Calculated properties

Hg₂MgSe₃ (Imm2) | r²SCANh | theoretical energy band gap 0.98 eV
ordered Mg₀.₂₅Hg₀.₅Cd₀.₂₅S (I4̄2m) | r²SCAN | theoretical energy band gap 1.13 eV